Task: estimate the LDA + Landauer transport result for the Co-decorated (101̄1)[12̄10] symmetric tilt grain boundary in hcp Ru (substitutional solute on the Ru site, 1.52 atoms nm⁻²) (remark: the same calculation in r2SCAN missed its lab check on pure metals' clean boundaries; the functionals differ widely on the added resistance; what a magnetic solute adds depends strongly on the functional; the functionals differ on the solute's moment; may not be converged; its magnetic state is unsure).
Answer: spin-up resistance-area product 0.604 fΩ m² and specific resistance, ↓ spin channel only 0.604 fΩ m²

Q: What does PBEsol + Landauer transport give for Co at the Σ3 (111)[1-10] symmetric tilt grain boundary (coherent twin) in fcc Cu (substituting for Cu, 6.02 solute atoms per nm²) (remark: the same calculation in r2SCAN missed its lab check on pure metals' clean boundaries; the solute hardly binds there; the solute's site lies off the boundary plane; the functionals differ widely on the added resistance; what a magnetic solute adds depends strongly on the functional; may not be converged)?
A: The spin-up resistance-area product is 0.222 fΩ m² and the specific resistance, ↓ spin channel only is 1.28 fΩ m².

Q: What does PBEsol + Landauer transport give for the fcc Rh(111)/Rh(111) interface with 3.6 × 10¹⁴ F atoms/cm² between the two sides (stacking from bottom to top, close-packed rows parallel, leads aligned) (remark: the same calculation in r2SCAN missed its lab check on sharp joins of pure metals; an idealized interface; its magnetic state is unsure)?
A: The spin-up resistance-area product is 0.338 fΩ m² and the specific resistance, ↓ spin channel only is 0.338 fΩ m².

Task: estimate the r2SCAN + Landauer transport result for the Σ27 (115)[1-10] symmetric tilt grain boundary in CsCl-type RuAl (remark: this method missed its lab check on pure metals' clean boundaries; may not be converged).
Answer: spin-up resistance-area product 1.64 fΩ m² and specific resistance, ↓ spin channel only 1.49 fΩ m²

Task: estimate the PBEsol + Landauer transport result for θ-CuAl₂ symmetric tilt grain boundary (101)[010] with substitutional Mn on Cu sites (solute coverage 4.34 atoms/nm²) (remark: the same calculation in r2SCAN missed its lab check on pure metals' clean boundaries; a lower structure of the clean boundary exists; the solute hardly binds there; the solute's site lies off the boundary plane; the functionals differ widely on the added resistance; what a magnetic solute adds depends strongly on the functional; the functionals differ on the solute's moment; may not be converged).
Answer: spin-up resistance-area product 2.08 fΩ m² and specific resistance, ↓ spin channel only 2.88 fΩ m²